formula	space group	case	method	result
Ti	P63/mmc	O migration by the interstitial mechanism, at the highest saddle for diffusion in three dimensions, O next to 4 Ti	DFT-r2SCAN	shortest O-Ti interatomic distance 1.90 Å; d(O–nearest ideal Ti site) 1.64 Å; O jump distance 2.05 Å
Ti5Si3	P63/mcm	interstitial O, most stable site, O next to 6 Ti	DFT-r2SCAN	shortest O-Ti interatomic distance 2.19 Å; d(O–nearest ideal Ti site) 2.26 Å